| Crystal | Space group | System | Functional | Defect formation energy [eV] |
|---|---|---|---|---|
| ZrTi4N2 | R-3m | neutral zirconium on the titanium site (site 1 of 2), 28-atom simulation cell, with respect to the elemental phases | r²SCAN | 0.4 |